formula & symmetry & case & method & remark & specific surface energy [J/m²] \\
\hline
TiNi3Zn2 & P-3m1 & (10-10) surface, 7.1 Å film & r2SCAN+rVV10 & - & 2.38 \\
In3Al2AsSb4 & C2 & (100) surface, 9.9 Å film & LDA & doubtful: it includes the strain energy of another functional's geometry & 0.75 \\
Ti4RuPd & P4/mmm, #123 & (110) surface plane, 8.6 Å thick film & r2SCAN & - & 2.18 \\
Sc2Rh4ZnSn & R-3m, #166 & (10-10) surface plane, 6.4 Å thick film & optPBE-vdW & doubtful: it includes the strain energy of another functional's geometry & 1.83 \\
Sc2CrH6 & Fm-3m, #225 & (111) surface plane, 3.7 Å thick film & LDA & doubtful: it includes the strain energy of another functional's geometry & 1.19 \\
IrNi5 & Cm, #8 & (010) surface plane, 7.6 Å thick film & r2SCAN & - & 2.41 \\
Ti3Co5Al2 & P4/mmm, #123 & (101) surface plane, 11.4 Å thick film & PBEsol & - & 2.83 \\
Sc4TiO4Se4 & C2/m, #12 & (100) surface plane, 6.6 Å thick film & HSE12s & doubtful: it includes the strain energy of another functional's geometry & 0.99 \\
elpasolite K2NaCrF6 & - & (110) surface plane, 8.8 Å thick film & r2SCAN+rVV10 & doubtful: it includes the strain energy of another functional's geometry & 0.63 \\
Sc2Te3 & Fddd, #70 & (001) surface plane, 12.2 Å thick film & HSE06 & - & 0.32 \\
SrMgZnGe2 & I-4m2, #119 & (100) surface plane, 10.9 Å thick film & PBEsol & - & 0.92 \\
MgLa2Cu2 & P4/mbm, #127 & (101) surface plane, 7.0 Å thick film & optPBE-vdW & doubtful: it includes the strain energy of another functional's geometry & 1.04 \\
TiAl12 & Im-3, #204 & (001) surface plane, 11.4 Å thick film & HSE06 & doubtful: it includes the strain energy of another functional's geometry & 1.03 \\
CuMoO4-III & - & (001) surface plane, 11.6 Å thick film & HSE06 & not the ground state & 0.29 \\
WAl & P4/nmm, #129 & (101) surface plane, 11.3 Å thick film & SOGGA & - & 3.19 \\
TiTe4 & P4/mcc, #124 & (110) surface plane, 18.2 Å thick film & r2SCAN+SOC & doubtful: it includes the strain energy of another functional's geometry & 0.14 \\
RuPtNi2 & I-4m2, #119 & (100) surface plane, 7.3 Å thick film & r2SCAN & - & 2.63 \\
NbPdGa & I4mm, #107 & (110) surface plane, 8.2 Å thick film & HISS & doubtful: it includes the strain energy of another functional's geometry & 1.99 \\
V3Cr2Ru & P4/mmm, #123 & (101) surface plane, 11.0 Å thick film & r2SCAN+rVV10 & - & 3.77 \\
CoPdSn2 & P-3m1 & (10-10) surface, 6.8 Å film & r2SCAN & doubtful: it includes the strain energy of another functional's geometry & 1.18 \\
LaIrZn & P-6m2 & (11-20) surface, 4.3 Å film & PBEsol & - & 0.97 \\
GaAl3BAs5 & Imm2, #44 & (010) surface plane, 7.7 Å thick film & LDA & doubtful: it includes the strain energy of another functional's geometry & 0.89 \\
Mg2ZnS2Se & Cmc2_1, #36 & (110) surface plane, 12.0 Å thick film & vdW-DF-cx & doubtful: it includes the strain energy of another functional's geometry & 0.61 \\
WCoPt & Imm2, #44 & (010) surface plane, 9.2 Å thick film & PET-OMat-S (machine-learned potential) & - & 2.92 \\
Hf5Pd3 & P4/mmm & (110) surface, 6.9 Å film & MACE-MPA-0 (machine-learned potential) & - & 1.60 \\
RbO2F2 & C2/m, #12 & (010) surface plane, 8.8 Å thick film & optB86b-vdW & doubtful: it includes the strain energy of another functional's geometry & 0.07 \\
Ag7Cu & P4/mmm & (110) surface, 10.1 Å film & HSE06 & doubtful: it includes the strain energy of another functional's geometry & 0.86 \\
orthorhombic YNiO3 & - & (001) surface plane, 5.1 Å thick film & r2SCAN+rVV10 & doubtful: it includes the strain energy of another functional's geometry & 1.66 \\
Tb2Mo3Si4 & P2_1/c, #14 & (010) surface plane, 10.2 Å thick film & PBEsol & - & 2.29 \\
TiAuAl & I4mm, #107 & (110) surface plane, 8.3 Å thick film & HSE06 & doubtful: it includes the strain energy of another functional's geometry & 1.57 \\
La2Cu3Si & P6_3/mmc, #194 & (10-10) surface plane, 14.3 Å thick film & r2SCAN+rVV10 & - & 1.19 \\
HfTi2C & Cmmm, #65 & (100) surface plane, 11.4 Å thick film & r2SCAN+SOC & - & 1.98 \\